DFT results

With DFT-PBEsol, we obtain for ZrVNi (Amm2) a density of states within about 0.4 eV of the Fermi level of 1.188 states/eV per atom.
With DFT-r2SCAN, we obtain for TiNi2Cu (P4/mmm) a density of states within about 0.4 eV of the Fermi level of 0.456 states/eV per atom.
With r2SCAN+D3(BJ)-ATM+SOC, we obtain for the point defect Si(Al) in tetragonal V₃W₂Al (P4/mmm) (1/4 substitution) (remark: doubtful: the average over energy may be far from the value at the Fermi level itself, and can even change the other way) a density of states within about 0.4 eV of the Fermi level of 0.739 states/eV per atom.
Calculations on the (100) surface of ScNb2Si2 (P4/mbm) (13.7 Å film) with HISS (remark: doubtful: it includes the strain energy of another functional's geometry) yield a surface energy of 2.90 J/m².
Calculations on a (10-11)-oriented rhombohedral Ta₁₂Cr surface (R-3m) (4.6 Å thick) with DFT-PBEsol yield a density of states within about 0.2 eV of the Fermi level of 1.372 states/eV per atom.
Calculations on the point defect Te(Se) in orthorhombic W₃MoS₆Se₂ (Imm2) (1/4 substitution) with SevenNet-0+D3(BJ) (machine-learned potential) yield a substitution energy of 0.87 eV.
Calculations on tetragonal RhPt₅Pd₄ (P4/mmm) with DFT-PBEsol yield a lowest optical phonon at the zone centre (negative if imaginary) of 36.72 cm⁻¹.
Calculations on a (10-10)-oriented hexagonal HfMoAs surface (P-62m) (18.3 Å thick) with SOGGA (remark: doubtful: it includes the strain energy of another functional's geometry) yield a surface energy of 2.39 J/m².
With revM11, we obtain for monoclinic In₅AlP₅As (Pm) a calculated widest gap near the Fermi level of 5.818 eV and a calculated gap between filled and empty levels of 5.818 eV.
Calculations on a (100)-cut slab of FePt₂Ni₈ (about 12 Å thick, orientation given in the ordered crystal's axes, with palladium in place of the outermost platinum) with DFT-r2SCAN yield a calculated band gap of 0.00 eV.
With DFT-r2SCAN, we obtain for a neutral Ge-on-Co antisite (next to 7 Co and 6 Ge) in Co5Ge3 (Cmmm) (32-atom cell) a density of states within about 0.4 eV of the Fermi level of 0.568 states/eV per atom, a spin polarisation near the Fermi level of 4.06 % and a largest spin moment on one atom of 1.136 μB.
With DFT-PBEsol, we obtain for monoclinic Mg₄Zr₄Pd₇Pt (Cm) a volume of 17.5 Å³ per atom.
Calculations on a (11-20)-oriented hexagonal Ti₄InGeC₂ surface (P-6m2) (7.7 Å thick) with r2SCAN+SOC yield a calculated band gap of 0.00 eV.
Calculations on the point defect Csᵢ× in trigonal Cs₂ScCoBr₆ (P-3m1) (30 atoms per supercell) with DFT-r2SCAN yield a net spin moment of the cell of 5 μB and a largest spin moment on one atom of 1.950 μB.
Calculations on the point defect F(O) in rhombohedral perovskite LaCuO₃ (1/24 substitution) with DFT-PBEsol yield a density of states within about 0.4 eV of the Fermi level of 0.268 states/eV per atom.
With HSE03, we obtain for Mg2PdGa3 (P63/mmc) a density of states within about 0.4 eV of the Fermi level of 0.244 states/eV per atom.